Compound & System & Method & Remark & Result \\
\hline
gas-phase dissociative ionization e⁻ + W(tBu)F5 → W(tBu)F4 + F⁺ + 2 e⁻ & - & r²SCAN-D4//ωB97X-D3(BJ) & not checked against measurements & thermochemical reaction threshold ΔE(0 K) 22.11 eV \\
Hf(OMe)4 adsorbed on bare monoclinic WO3(001) & molecular adsorbate, areal density 0.92 nm⁻² & r²SCAN+rVV10 & partly dissociated, with a bond stretched by over 18% & surface preparation energy (distortion to the adsorption geometry) 1.99 eV; adsorbate preparation energy 2.82 eV; E_int between the deformed adsorbate and surface -7.47 eV; nonlocal dispersion contribution to the adsorption energy -1.02 eV \\
H interstitial in amorphous InGaZnO₄ (cooling rate 270 K/ps) & number of atoms: 168, sample index: 4, Fermi level: CBM, reference: ½H₂ & DD-PBE0 & a learned potential made the glass; the activation energy is too high, to judge by measurements; the highest saddle's energy is only estimated & formation plus migration energy for long-range diffusion, from the lowest-energy site, charge state +1 0.62 eV \\
the gas-phase dissociative ionization e⁻ + SnH3I → SnH2I + H⁺ + 2 e⁻ & - & ωB97M-V//ωB97X-D3(BJ) & not checked against measurements & thermochemical reaction threshold ΔE(0 K) 16.54 eV \\